compound, symmetry, functional, real part of the dielectric constant at a wavelength of 633 nm, ε2 at 633 nm
Ca4Zn, No. 114, r²SCAN, -9.1, 5.1